Calculated properties

PBE+D3(BJ) run on gray selenium (Se), uniaxial strain ∥ [0001]: -2% finished: electron effective mass m* = 0.12 m₀